Computed values

At the r2SCAN-D4//ωB97X-D3(BJ) level, the gas-phase dissociative ionization e⁻ + Ti(OiPr)3 → Ti(OiPr)2 + OiPr⁺ (rearranged) + 2 e⁻ (remark: not checked against measurements) shows a minimum energy thermochemically required for the reaction at 0 K of 10.35 eV. At the r2SCAN ΔSCF level, a vacancy of P in zinc-blende InP (F-43m) (charge -1, atom: In with 3 P at 2.59 to 2.74 Å and 1 In at 3.04 Å, 2.2 Å from the defect) (remark: such values missed their lab check, which had only other elements; one k-point can split like atoms by about 0.3 eV) shows a ΔEB(In 3d) relative to the perfect crystal of -0.46 eV, an In 3d initial-state CLS vs. defect-free bulk of -0.26 eV and a final-state term of the In 3d CLS (referenced to the defect-free bulk) of -0.20 eV. At the r²SCAN level, the vacancy-hydrogen pair (V_N–H_i) in sinoite (disilicon dinitride oxide) (charge state -2) (remark: such values missed their lab check; the frozen core may make Si's shifts 10 to 20% too large) shows a Si 2p initial-state CLS (binding-energy scale, perfect-crystal reference) of one atom at a distance of 1.1 Å from the defect centre of -2.38 eV, a Si 2p initial-state CLS (binding-energy scale, perfect-crystal reference) of one atom at a distance of 1.8 Å from the defect centre of -2.41 eV, a Si 2p initial-state CLS (binding-energy scale, perfect-crystal reference) of one atom at a distance of 2.1 Å from the defect centre of -2.37 eV, a Si 2p initial-state CLS (binding-energy scale, perfect-crystal reference) of one atom at a distance of 2.8 Å from the defect centre of -1.71 eV and a Si 2p initial-state CLS (binding-energy scale, perfect-crystal reference) of one atom at a distance of 3.3 Å from the defect centre of -1.39 eV. At the r²SCAN level, an O atom (neighbours In at 2.09 Å (which has 4 O), In at 2.13 Å (4 O), Zn at 2.15 Å (4 O), Zn at 2.16 Å (4 O); 2.55 Å from the defect) at an O vacancy (charge +1; the missing O was bonded to 2 In and 1 Ga; nearest metals Ga at 1.7 Å, In at 2.0 Å, In at 2.3 Å, Ga at 3.3 Å and Zn at 3.8 Å) in underdense amorphous InGaZnO4 of density 4.75 g/cm³ (remark: not checked against measurements; a learned potential made the glass; this form is never the stable one in HSE06) shows an isotropic component of the ¹⁷O hyperfine tensor of -46.8 MHz, a principal ¹⁷O HFCC (smallest in magnitude) of -34.8 MHz, a principal ¹⁷O HFCC (middle in magnitude) of -35.3 MHz and a ¹⁷O hyperfine principal value (largest in magnitude) of -70.3 MHz. According to PBEsol on r2SCAN+rVV10 geometries, a slab model of the orthorhombic Pca21 HfO2 (111) surface (free-standing, 5 cation layers) (polar c axis, 1×2 supercell, 1 OH⁻ adsorbed on the positive surface and as many H⁺ on the negative surface per 90 Å² cell) (remark: not checked against measurements; includes the effect of the field from its faces' net charge) has a slab energy in excess of the bulk crystal and free H2O at 0 K, divided by the total area of both surfaces of 1.178 J/m2, a total energy referenced to the bulk monoclinic (P21/c) crystal and isolated H2O molecules at T = 0 K of 390.2 meV per cation and an E_ads per charge pair put on the faces of the bare film by taking up H2O (negative if favourable) of -2.740 eV. According to harmonic transition-state theory on r2SCAN+rVV10//rev-vdW-DF2, the bond-breaking step CCHCHCHCHC* → CCHCHCHCC* + H* on oxygen-precovered iridium (111), 5.8 O nm⁻² (lateral cell area: 1.03 nm²) (remark: the same calculation in rev-vdW-DF2 missed its lab check on clean surfaces' barriers; the barrier may be too high, as the path starts above the reactants' lowest state) has a log10 kf(200 °C) in s⁻¹ of -3.6, a log10 kf(300 °C) in s⁻¹ of -0.7, a log10 kf(400 °C) in s⁻¹ of 1.3 and a log10 of the reverse reaction rate per site in s⁻¹ at unit coverages and 300 °C of 1.0. According to HSE06 at r2SCAN's lattice, the cadmium-hydrogen pair (Cd_Ga–H_i) in GaN (gallium mononitride) (charge 0, Cs symmetry, local vibrational mode: the 2nd highest of 4, a bend or wag of H across its bond to N) has a harmonic wavenumber ν̃ of 1027 1/cm. At the transition-state theory on rev-vdW-DF2//r2SCAN+rVV10 level, bis(ethylbenzene)molybdenum adsorbed on a full inhibitor layer of acetylacetone (enol) (bound by Hacac + OH* → C5H7O2* + H2O; 3.6 per nm²), less one molecule per cell, on amorphous Al2O3 with 7.2 OH/nm² (slab cell with a surface area of 1.11 nm²) (remark: not checked against measurements; crowded by its periodic images; one patch of a glass that a learned potential made; the slab has a lower form; with estimated vibrations) shows a log10 k_des (k_des in s⁻¹) for desorption of the intact molecule at 150 °C of 12.1. At the B2GP-PLYP-D3(BJ)//ωB97X-D3(BJ) level, the gas-phase dissociative ionization e⁻ + MoMeCl2 → MoCl2 + CH3⁺ + 2 e⁻ (remark: not checked against measurements) shows a minimum energy thermochemically required for the reaction at 0 K of 12.25 eV. According to transition-state theory on r2SCAN+rVV10, the reaction N-H* + HfCl4 → N-HfCl3* + HCl at a full inhibitor layer of dichlorodimethylsilane (bound by SiMe2Cl2 + H* → SiC2H6Cl* + HCl; 2.6 per nm²), less one molecule per cell, on a-Si3N4 slab terminated by NH2 (4.3 nm⁻²) and NH (4.3 nm⁻²) (10 Pa gas pressure, 1.16 nm² cell) (remark: not checked against measurements; from a constrained structure, not a true saddle; its edge-sharing tetrahedra may be unusually reactive; one patch of a glass that a learned potential made; the products lie above the transition state; the slab has a lower form; with estimated vibrations) has an Arrhenius activation energy at 250 °C, relative to the adsorbed state of 1.15 eV, a log₁₀ of the Arrhenius prefactor for the surface reaction starting from the adsorbed state, in s⁻¹, at 250 °C of 13.1, a base-10 logarithm of the unimolecular rate constant from the adsorbed state in s⁻¹ at 250 °C of 2.0 and a lg of the reactive collision probability at the surface at 250 °C of -1.2. According to scalar-relativistic r2SCAN, the Sc + La system (two neutral atoms in free space) (lowest-energy state found, ratio of the interatomic potential to the unscreened nuclear repulsion) (remark: not checked against measurements) has a V(r)/[Z₁Z₂e²/(4πε₀r)] at a separation of 0.3 Å of 0.132, a V(r)/[Z₁Z₂e²/(4πε₀r)] at a separation of 0.35 Å of 0.104, a V(r)/[Z₁Z₂e²/(4πε₀r)] at a separation of 0.4 Å of 0.0835, a V(r)/[Z₁Z₂e²/(4πε₀r)] at a separation of 0.45 Å of 0.0684, a V(r)/[Z₁Z₂e²/(4πε₀r)] at a separation of 0.5 Å of 0.0557 and a V(r)/[Z₁Z₂e²/(4πε₀r)] at a separation of 0.6 Å of 0.0366. At the r2SCAN+rVV10 level, CH3F adsorbed on α-quartz SiO2(0001) with 9.7 geminal silanols per nm² (coverage 0.70 per nm², intact) shows a Bader charge on the adsorbate (net, positive for electron loss) of -0.01 e and a vacuum level shift upon adsorption of -0.41 eV. At the LAK on r2SCAN geometries level, an O atom (bonded to 1 In and 2 Ga; 2.79 Å from the defect) at interstitial H (charge -1; as a hydroxyl; nearest metals Ga at 2.3 Å, In at 2.5 Å, Ga at 2.6 Å, In at 2.8 Å and Ga at 2.9 Å) in amorphous indium gallium zinc oxide with an atomic ratio of In:Ga:Zn = 1:2:1 (remark: such values missed their lab check; a learned potential made the glass; it may ionize in a larger cell; metals trap two of the electrons, and in HSE06 such forms are almost never as stable as charge +1; includes a lasting rearrangement of the glass) shows a ¹⁷O C_Q of 5.18 MHz. According to optB88-vdW//rev-vdW-DF2, AlH2Br on Mo(110) (remark: the same calculation in rev-vdW-DF2 missed its lab check on binding energies; some starts fell apart, so it may be short-lived) has a harmonic ΔG_ads at 200 °C, 10 Pa of -1.76 eV, a harmonic ΔG_ads at 300 °C, 10 Pa of -1.51 eV and a harmonic ΔG_ads at 400 °C, 10 Pa of -1.25 eV. According to r²SCAN, an O atom (bonded to 3 Ga; 2.74 Å from the defect) at an O vacancy (charge 0; the missing O was bonded to 1 In and 2 Ga; nearest metals Ga at 1.6 Å, In at 1.6 Å, Ga at 2.7 Å, Ga at 3.0 Å and In at 3.2 Å) in a-InGaO (In:Ga = 1:1) (remark: such values missed their lab check; a learned potential made the glass) has a ¹⁷O C_Q of 6.10 MHz and a quadrupole asymmetry parameter η of 0.63. At the ωB97M-V//r2SCAN+rVV10 level, the reaction GeH2(g) + H* → GeH3* (insertion in a surface bond) at a surface Ge atom next to Si on hydrogen-passivated silicon (001) surface with 2×1 periodicity (lateral cell area of 2.36 nm²) (remark: not checked against measurements) shows an activation barrier relative to the adsorbed state of 0.41 eV, a saddle-point energy relative to the separated reactants of -0.47 eV and a reverse reaction barrier of 1.67 eV. According to RPBE//rev-vdW-DF2, dissociation of adsorbed cyclo[CH2CH2CH2CH2CH2CH2] into cyclo[CH2CH2CH2CH2CH2CH]* and H* on Cu(111) (remark: the reactant is unbound in this method, so this means little) has a forward activation barrier from the adsorbed reactant of 1.75 eV. According to HSE, a Si dangling bond (backed by one Ge, one O and one Si) with added SH near the interface of HfO2/SiO2 on Si0.75Ge0.25(001) strained to Si (0.6 Å into Si0.75Ge0.25 from interface 1 (top (001) face of Si0.75Ge0.25, in contact with SiO2)) (remark: one site in one model; the site was built around H, so may be tight; a lower structure may be missing; not checked against measurements) has a binding energy (positive if bound) relative to a free SH radical, charge 0 before and after of 2.73 eV, a binding energy (positive if bound) relative to a free SH radical (Fermi level at the VBM of Si0.75Ge0.25) of 2.46 eV, a binding energy (positive if bound) relative to a free SH radical (Fermi level at mid-gap of Si0.75Ge0.25) of 2.73 eV and a binding energy (positive if bound) relative to a free SH radical (Fermi level at the CBM of Si0.75Ge0.25) of 2.73 eV. At the r2SCAN-D4//ωB97X-D3(BJ) level, the reactant complex of the gas-phase reaction Hf(CH3O)3Cp + SiH(NH2)3 → HfH(CH3O)2Cp + Si(NH2)3(OCH3) (singlet; second reactant: a molecular model of a hydride on nitride; surface modeled: silicon nitride) (remark: not checked against measurements) shows a relative enthalpy at 298 K (vs. separated reactants) of -41.5 kJ mol⁻¹. According to r2SCAN-D4/SMD//B3LYP-D4, aqueous Ti–N bond cleavage by HF and H3O⁺ in the TiF3-NH2 cluster model of an oxidized titanium nitride surface (3 extra explicit H2O, [preassociated etchant] = 1 M, via initial coordination of the entering group to the metal) (remark: this method missed its lab check; includes the metal's uptake of water; the metal may hold too few waters) has a relative Gibbs energy of the pre-reactive complex (25 °C, separated reactants as zero) of -96.5 kJ mol⁻¹, a ΔG_TS1 referenced to the separate reactants (Ti–F bond making and H transfer, T = 25 °C) of -65.1 kJ mol⁻¹, a free energy at 25 °C of the intermediate with the bond unbroken and a new non-aqua ligand on the metal centre, relative to the isolated reactants of -125.6 kJ mol⁻¹, a ΔG(separated reactants → TS2) for Ti–N bond cleavage with transfer of hydrogen at 25 °C of -66.3 kJ mol⁻¹ and a G(product complex) − G(separated reactants) at 25 °C of -172.7 kJ mol⁻¹. According to CCSD(T)//ωB97X-D3(BJ), the gas-phase dissociative electron attachment e⁻ + MeCpH → MeCp⁻ + H (parent molecule: 1-methylcyclopentadiene) (remark: not checked against measurements) has a minimum energy thermochemically required for the reaction at 0 K of 1.79 eV. At the HSE06 on r2SCAN geometries level, a Zn atom (neighbours O at 1.87, 1.87, 1.99 and 2.38 Å; nearest metal Zn at 2.75 Å; 4.68 Å from the defect) at an O vacancy (charge +1; the missing O was bonded to 1 Ga and 2 Zn; nearest metals Ga at 1.9 Å, Zn at 2.2 Å, Zn at 2.3 Å, Zn at 3.3 Å and Zn at 3.4 Å) in a-GaZnO (Ga:Zn = 1:2) (remark: not checked against measurements; a learned potential made the glass; the isotropic part lacks core polarization; this form is never the stable one in HSE06) shows an A_iso(⁶⁷Zn) of 27.9 MHz, a ⁶⁷Zn hyperfine principal value (smallest in magnitude) of 27.0 MHz, a principal ⁶⁷Zn HFCC (middle in magnitude) of 27.3 MHz and a ⁶⁷Zn hyperfine tensor eigenvalue of greatest magnitude of 29.3 MHz. According to r²SCAN, the 12 non-hydroxyl O atoms (those within 4 Å of the defect) at interstitial H (charge +1; as a hydroxyl; nearest metals In at 2.5 Å, In at 2.7 Å, In at 2.7 Å, In at 2.9 Å and Ga at 2.9 Å) in amorphous indium gallium zinc oxide with an atomic ratio of In:Ga:Zn = 3:2:1 (remark: not checked against measurements; a learned potential made the glass; without the cell's charged background, about 0.2 eV higher per unit of positive charge) has an average defect-induced change in the initial-state O 1s binding energy of the same atoms of 0.11 eV. According to LAK + Landauer transport, C at the asymmetric 70° grain boundary (10 -6 -4 1)/(8 -6 -2 -9) in hcp Ru (lowest arrangement found, 1.99 solute atoms per nm²) (remark: the same calculation in r2SCAN missed its lab check on pure metals' clean boundaries; the solute changed the boundary's structure; a lower structure may exist) has a solute-induced increase in specific grain boundary resistance of -0.026 fΩ m², a specific resistance (resistance × area) of 0.739 fΩ m², a 1 − T̄ for electrons incident from the (10 -6 -4 1) grain (T̄ = mean transmission probability) of 50.9 %, a 1 − T̄ for electrons incident from the (8 -6 -2 -9) grain (T̄ = mean transmission probability) of 56.8 % and a ballistic Landauer conductance per unit area of 0.7287 ×10¹⁵ S/m². At the r2SCAN+rVV10 level, a rearranged form of fluorinated wurtzite ZnO(10-10), with F, after adsorbing 6.0 HF per nm² (1.34 nm² cell) (remark: a rebuilt layer, which a real surface needn't reach) shows a broken back-bond count per simulation cell of 18. According to PBEsol ΔSCF on r2SCAN geometries, the germanium vacancy (V_Ge) in quartz-type germanium(IV) oxide (charge 0, atom: O with 2 Ge at 1.72 to 1.73 Å, 2.5 Å from the defect) (remark: such values missed their lab check) has a ΔEB(O 1s) relative to the perfect crystal of -0.28 eV. At the r2SCAN+rVV10 level, wurtzite Al0.83Sc0.17N alloyed with Y at 16.7% of the cation sites (zero stress, one Al32Sc8Y8N48 special quasirandom structure (SQS), single-domain) (remark: not checked against measurements) shows a piezoelectric stress coefficient e33 of 2.25 C m⁻², a piezoelectric stress coefficient e31 of -0.73 C m⁻², a piezoelectric stress coefficient e15 of -0.35 C m⁻² and a piezoelectric modulus e31,f of a laterally clamped film of -1.99 C m⁻². According to PBEsol ΔSCF on r2SCAN+rVV10 geometries, a surface Ti atom (bonded to 7 Si, and to F of the adsorbate; 0.1 Å above the adsorbate-free surface's top heavy atom; one of 3 alike) beside reacted WF6 (split into F4W (on Si and Ti), F (on Si and Ti) and F (on Ti)) on clean (001)-oriented C54 TiSi2 surface (adsorbed at an areal density of 0.64/nm²) (remark: its lab check passed, but had no case like this; the thin slab distorts; the surface is metastable, as it has a lower form; its calibration, in a metal, may not carry over; other products may be lower) has a Ti 2p3/2 binding energy (referenced to the Fermi level, calibrated to one measured line) of 454.28 eV. According to CCSD(T)//ωB97X-D3(BJ), gaseous ScMe2(OH) (name: hydroxodimethylscandium) (remark: not checked against measurements) has a vertical ionisation energy (VIE) of 8.88 eV, a first adiabatic ionization energy of 8.21 eV, an EA_vert of 0.27 eV, an adiabatic electron affinity Eea of 0.54 eV and a vertical detachment energy (VDE) of the anion of 0.80 eV. According to rev-vdW-DF2, Rh(cyclo[CH2CHCHCHCHCH]) adspecies on the (111) surface of rhodium (remark: this method missed its lab check) has a formation energy w.r.t. Rh(s) + CH4(g) + H2(g) of 5.64 eV. At the CCSD(T)//ωB97X-D3(BJ) level, gaseous Si(iPr)F3 (name: trifluoro(isopropyl)silane) (remark: not checked against measurements; the ion is at best metastable) shows a vertical detachment energy (VDE) of the anion of 1.59 eV. At the ωB97X-D3(BJ) level, gas-phase ligand exchange between SiH2Cl2 and Zn(C2H5)2 to form SiHCl2CH2CH3 and ZnH(C2H5) shows a d(Si-H) for the reacting bond of reactant 1 of 1.47 Å, a first-reactant Mayer bond order for the Si–H bond that undergoes reaction of 0.94, a Hirshfeld atomic charge on silicon in reactant 1 of 0.35 e, a d(Zn–C) of the reacting bond in the second reactant of 1.96 Å, a Mayer bond index for the Zn-C bond that reacts in the second reactant of 0.97 and a q(Zn) (Hirshfeld, second reactant) of 0.48 e.